Formula  Symmetry  Case  expt.  Method  Remark  Result
Pb2SnTiO6  R3m  -  -  DFT (LDA)  -  calculated smallest direct gap 2.559 eV
GeSiN2O  #8  ε_[100] = -1.5%, uniaxial  -  DFT (PBE)  -  longest N–neighbour distance in the first coordination sphere 1.851 angstrom; average transverse strain 0.256 %
VW  #221  -  -  DFT (PBEsol)  doubtful: it includes the strain energy of another functional's geometry  energy per atom referenced to the Cmmm structure -9.69 meV atom⁻¹
β-Si3N4  P63/m  +1.5% shear strain between [11-20] and [1-100]  Si3N4 (amorphous): electron mass 0.5 m_e (film, approximate value)  DFT (PBEsol)  -  conduction-band effective mass 0.50 m0
ZnPb2O3  -  2D sheet, fixed ZnSn2O3 cell  -  DFT (PBE)  -  conduction-band effective mass 0.49 m0
ScCu2AlO4  C2/m  -  -  MACE-MPA-0 (machine-learned potential)  without LO-TO splitting  highest-frequency Γ mode without LO–TO splitting 698 cm⁻¹
Li2TaNbO6  #146  under biaxial strain of +1.6% in the (0001) plane  -  DFT (PBEsol)  -  calculated smallest direct gap 3.554 eV
TaNb2AsO10  #6  -  -  GLLB-SC  -  calculated smallest direct gap 2.284 eV
BaAgTeF  #129  -  -  DFT (LDA)  -  calculated E_g 1.59 eV
SiSn  #8  under biaxial strain of -1% in the (010) plane  -  DFT (PBE)  -  electronic density of states near the Fermi level (within about 0.2 eV) 0.062 states/eV per atom; strain energy E_s 2.055 meV atom⁻¹; average in-plane stress (σ_xx + σ_yy)/2 (tensile > 0) -1.169 GPa
SnCdGe2N4  #8  -  -  DFT (PBEsol)  -  ρ 6.654 g/cc; average nearest-neighbour interatomic distance 1.929 angstrom; length of lattice vector a 8.846 angstrom; cell parameter along the b axis 5.665 angstrom; cell length c 5.163 angstrom; β (conventional cell) 123.5 degrees
La3NbO7  #63  under biaxial strain of +2% in the (001) plane  -  hybrid DFT (HSE06)  -  calculated smallest direct gap 4.463 eV